First-principles data

Compound; Space group; Case; Functional; Remark; Surface energy [J/m2]
Pt₂Sn₃; No. 167; (112̄0) face, 10.2-Å-thick slab; PBEsol; -; 1.05
TaPd₆Cu₅; No. 65; (010) face, 17.6-Å-thick slab; optB88-vdW; doubtful: it includes the strain energy of another functional's geometry; 1.62
Ag2O3; Fdd2; (110) surface, 8.1 Å film; r2SCAN; -; 0.97
δ-Pd₂Al₃; -; (101̄0) face, 7.3-Å-thick slab; PET-OMat-S (machine-learned potential); -; 1.65
BeCdSe2; Pna21; (100) surface, 10.1 Å film; HSE06; -; 0.34
Hf₂WGa₂; No. 127; (100) face, 10.3-Å-thick slab; LDA; doubtful: it includes the strain energy of another functional's geometry; 2.85
RhCo2Ni; P3m1; (11-20) surface, 5.1 Å film; SevenNet-0 (machine-learned potential); -; 2.17
Ba₅Bi₂O₂; No. 12; (110) face, 10.3-Å-thick slab; r2SCAN; -; 0.41
Li₂PbGeSe₄; No. 121; (100) face, 3.4-Å-thick slab; PBEsol; -; 0.36
GaNbO₄ (gallium niobate); No. 30; (010) face, 7.0-Å-thick slab; HSE06; -; 1.58
ScNi8P2; C2/m; (001) surface, 20.2 Å film; r2SCAN; -; 2.05
L1₂-ordered Pt₃Ag; -; (311) face, 4.8-Å-thick slab; HSEsol; doubtful: it includes the strain energy of another functional's geometry; 1.95
YCuO₃; No. 57; (010) face, 6.1-Å-thick slab; r2SCAN+rVV10; -; 1.37
ScHf₃Pt₂; No. 26; (010) face, 8.1-Å-thick slab; PBEsol; -; 2.11
BaSc₂As₂; No. 139; (101) face, 12.5-Å-thick slab; PBEsol; -; 0.94
Ta5W6Mo; Immm; (001) surface, 6.8 Å film; LDA; doubtful: it includes the strain energy of another functional's geometry; 3.67